DFT results

ScGaMgO4(11-20) in #160, film 5.0 angstroms in thickness / PBE / mean nearest-neighbour distance: 1.943 Å / distance between the top and bottom atomic planes of the slab: 3.673 Å / separation of the closest pair of atoms: 1.866 Å
wurtzite-derived MgGeN2(1 0 0), film 13.7 angstroms in thickness / LDA / mean nearest-neighbour distance: 1.862 Å / distance between the top and bottom atomic planes of the slab: 11.99 Å / separation of the closest pair of atoms: 1.745 Å